Simulation summary

r2SCAN on r2SCAN+rVV10 geometries gives a B atom (bonded to 3 C, and to Si of the surface) of intact adsorbed BMe3 on bare C54-TiSi2(001) (coverage 0.64 per nm²) (remark: the thin slab distorts; the surface is metastable, as it has a lower form; a bond of the surface opens) a ground-state q_Bader(B) of 1.54 e, a final-state partial charge on B from Bader analysis, including the charge of the core hole of -0.34 e and a Bader electron gain ΔN of the adsorbate in response to core ionization (overestimates the transferred charge) of 1.08. r²SCAN predicts that B substituting for Ta in amorphous Ta50N32O18 (averaged over the different sites) (remark: a learned potential made the glass) has an atoms-in-molecules (AIM) charge on B of -0.20 e, an atoms-in-molecules (AIM) volume of B of 10.2 Å^3, a local moment on the B atom of 0 Bohr magnetons and a NN distance around B of 1.64 angstrom.